DFT results

tetragonal ScZr2HgN (scandium zirconium mercury nitride) (space group P4/mmm, No. 123) by SG4 => lowest Γ-point phonon frequency excluding acoustic modes (imaginary reported as negative) 105.3 cm-1
trigonal HgSb2 (mercury antimonide) (space group P-3m1, No. 164) by AM05 => DOS near E_F (about ±0.4 eV) 0.359 states/eV per atom